| Crystal | Symmetry | Theory | Enthalpy of formation [eV atom⁻¹] |
|---|---|---|---|
| NiCeC2 | Amm2 | HSEsol | -0.4 |